Computed values

Task: estimate the DFT-PBE result for a (010)-oriented MgHf$_{2}$O$_{5}$ surface (No. 63) (10.4 Å film).
Answer: ionization energy 7.10 eV